DFT results

[rev-vdW-DF2] (OH + H)/Ge(100)-(2×1) with one pair on every dimer and all pairs oriented alike along the row, band of the torsion of CH3 bonded to N (mixed with the skeletal bend at Hf bonded to three N and O; 2 modes per cell) at the reacting site after the step O-H* + Hf(NMe2)4 → O-Hf(NMe2)3* + HNMe2, in-plane cell area of 1.3 nm² (remark: the product may have lower forms): intensity-weighted band center in the harmonic approximation = 283 1/cm
[ωB97X-D3(BJ)] insertion reaction MoF6 + SiCl2 → Mo(SiCl2F)F5 in the gas phase (remark: a species has a lower, rearranged form): Mo–F distance in the product (broken bond) = 3.33 angstrom, Mayer bond order (MBO) of the cleaved Mo–F bond in the product = 0.00, d(Mo–Si) of the new bond in the product = 2.53 angstrom, Mayer bond order (MBO) of the newly formed Mo–Si bond in the product = 0.86, d(Si–F) of the new bond in the product = 1.58 angstrom, Mayer bond order (MBO) of the newly formed Si–F bond in the product = 1.20
[CCSD(T)//ωB97X-D3(BJ)] reaction SnI4(g) → SnI3(g) + I(g) (remark: not checked against measurements): BDE(0 K) = 2.24 eV
[r²SCAN] W (space group Im-3m, #229), freestanding 0.9 nm (110) film, 4-atomic-layer film with current flowing along [1-1-1] at 300 K (remark: not checked against measurements): width-normalised ballistic conductance for a chemical potential shift of -0.2 eV = 15.2 G₀/nm, width-normalised ballistic conductance for a chemical potential shift of -0.1 eV = 15.1 G₀/nm, width-normalised ballistic conductance for a chemical potential shift of +0.1 eV = 14.8 G₀/nm, width-normalised ballistic conductance for a chemical potential shift of +0.2 eV = 16.0 G₀/nm
[r2SCAN+rVV10] free-standing (112) slab of tetragonal (P42/nmc) HfO2 with 8 cation layers, orientation given for a 3.6 × 3.6 × 5.2 Å bulk cell, each surface carrying 5 adsorbed H2O per 36 Å² (remark: not checked against measurements; the film left that phase as it relaxed, and what it became depends on the search; some molecules are loosely bound and turn easily; sensitive to the arrangement of H): unsigned vacuum potential jump ΔV_vac between opposite faces = 0.01 eV
[r2SCAN+rVV10] one Ni adatom on defective free-standing monolayer 1T-PtSe2 (one Pt vacancy), deposited from above, final relaxed position: Bader charge of Ni = 0.35 e, Hirshfeld magnetic moment of Ni = 0.00 Bohr magnetons, total spin moment of the cell = 0 Bohr magnetons, nearest-neighbor Ni–Se distance = 2.11 angstrom, nearest-neighbor Ni–Pt distance = 2.55 angstrom
[RPBE ΔSCF on r2SCAN+rVV10 geometries] adsorbate-free Ru(0001), O atom (in Cl3MoO; bonded to Mo, and to Ru of the surface) of the adsorbed product of the step MoOCl4 → MoOCl3* + Cl*, surface coverage 0.99 nm⁻² (remark: not checked against measurements; the product may have lower forms): BE(O 1s) + Φ(adsorbate-free surface) − BE(O 1s, O bonded to Mo in MoOCl4 gas) = -4.09 eV
[r2SCAN+rVV10 with HSE06 band edges] wurtzite CdS, Ru_Cd: most positive stable charge = 2 e